Computed values

Q: What does r2SCAN ΔSCF on r2SCAN+rVV10 geometries give for a C atom (in C2H6In; bonded to 3 H and In; C-In 2.18 Å) of the adsorbed product of the step O-H* + InMe3 → O-InMe2* + CH4 on hydroxylated cubic bixbyite Y2O3(111) (3.1 bridging OH/nm²) (at a coverage of 0.52/nm²) (remark: not checked against measurements; the product may have lower forms)?
A: The C 1s core-level shift relative to C bonded to 3 H and In in gas-phase InMe3 is -1.16 eV, the initial-state effect on the C 1s CLBE shift, referenced to C bonded to 3 H and In in InMe3 vapor is -0.14 eV and the final-state component of the C 1s XPS shift relative to C with 3 H and In neighbors in gaseous trimethylindium is -1.02 eV.

Q: What does RPBE//rev-vdW-DF2 give for SiC(CH3)(CHC(CH3)(O))(O) on Rh(100) (remark: the same calculation in rev-vdW-DF2 missed its lab check)?
A: The formation energy w.r.t. CH4(g) + H2O(g) + SiH4(g) + H2(g) is 5.88 eV.

Task: estimate the RPBE//rev-vdW-DF2 result for the surface dissociation step CH2N(CH2)CH2CH2N* + * → CH2N(CH)CH2CH2N* + H* on Co/Si-terminated CoSi2(110) (remark: not checked against measurements).
Answer: ΔE of reaction with adsorbates at infinite separation 0.17 eV

Q: What does RPBE on r2SCAN geometries give for Cr diffusing by the vacancy mechanism in tantalum(III) nitride (TaN) (P-62m, no. 189) (replacing tantalum, with a tantalum-site vacancy as its partner) (remark: not checked against measurements; may not be converged with the cell's size)?
A: The vacancy–solute binding energy, positive for attraction is -0.11 eV.